Simulation summary

langasite-type CNGS; HSE06; calculated direct gap Eg^dir 5.41 eV; calculated band gap with SOC 5.31 eV
CaO₈V₂Zr [I-4m2]; HSE06; calculated direct gap Eg^dir 3.98 eV; calculated band gap with SOC 3.98 eV
praseodymium titanate [Fd-3m]; HSE06 (remark: 4f levels left out); calculated direct gap Eg^dir 4.49 eV
In₂PbS₄ [Pnma]; HSE06; calculated direct gap Eg^dir 2.43 eV; calculated band gap with SOC 2.00 eV